Computed values

formula & space group & theory & vibrational free energy (50 K) [meV/atom] & vibrational free energy (100 K) [meV/atom] & vibrational free energy (200 K) [meV/atom] & vibrational free energy (298 K) [meV/atom] & vibrational free energy (600 K) [meV/atom] & vibrational free energy (1000 K) [meV/atom] \\
\hline
FrOs2O6 & Fd-3m & r2SCAN & 60 & 58 & 45 & 24 & -76 & -265 \\
ZrInF$_{5}$ & P2$_{1}$/c & r2SCAN & 44 & 40 & 23 & -4 & -125 & -344 \\
Ti$_{6}$O & P$\bar{3}$1m & r2SCAN & 47 & 45 & 34 & 14 & -89 & -284 \\
monoclinic caesium hydrogen sulfate & - & r2SCAN & 113 & 109 & 94 & 73 & -21 & -195 \\
6H-CdI$_{2}$ & P$\bar{3}$m1 & r2SCAN+rVV10 & 12 & 2 & -34 & -83 & -276 & -592 \\
C$_{10}$H$_{14}$CdN$_{4}$O$_{4}$ & P$\bar{1}$ & r2SCAN+rVV10 & 205 & 204 & 197 & 186 & 135 & 29 \\
CoAgF$_{6}$ & P$\bar{1}$ & r2SCAN+U+rVV10 & 52 & 50 & 37 & 16 & -88 & -284 \\
Mg$_{7}$Ba$_{6}$H$_{26}$ & Immm & r2SCAN & 120 & 118 & 111 & 99 & 36 & -94 \\
WRb$_{2}$S$_{4}$ & Pnma & r2SCAN+rVV10 & 31 & 24 & -2 & -38 & -190 & -452 \\
CaMnGe & P4/nmm & r2SCAN & 30 & 27 & 9 & -21 & -153 & -388 \\
PdSrF$_{4}$ & I4/mcm & r2SCAN & 45 & 43 & 28 & 5 & -108 & -314 \\
CrSmO$_{4}$ & I4$_{1}$22 & r2SCAN+U & 68 & 67 & 56 & 39 & -51 & -225 \\
thortveitite (Sc$_{2}$Si$_{2}$O$_{7}$) & C2/m & r2SCAN & 89 & 88 & 82 & 70 & 2 & -140 \\
InNiCuF$_{6}$ & P$\bar{3}$1c & r2SCAN+U & 45 & 42 & 27 & 3 & -111 & -320 \\
orthorhombic Ca$_{2}$Ge & - & r2SCAN & 26 & 22 & 1 & -32 & -175 & -425 \\
LTT NiLa$_{2}$O$_{4}$ & - & r2SCAN+U & 50 & 48 & 35 & 14 & -92 & -289 \\